compound & space group & system & method & remark & result \\
\hline
shorted FeCAP made of (111)-oriented Pca21 HfO$_{2}$ and Ru(0001) electrodes & - & 6 cation planes thick, hcp Ru strained to fit the film, abrupt single-domain model, polarization counted from cubic fluorite, with 1 O removed for each outermost cation at its top interface & PBEsol with a finer k-mesh on r2SCAN+rVV10 geometries & not checked against measurements & energy difference between the polarities (polarized up minus down) 0.29 J/m² \\
Zn4SeS3 & P-43m & P on S's site, an ordered alloy, in the growth that favours it most, with chemical potentials relative to the elements of -0.4 eV for P and -1.77 eV for S & r2SCAN with HSE06 band edges & not converged with the cell's size; not checked against measurements & formation energy with Fermi level at valence band top (charge +1) 1.02 eV \\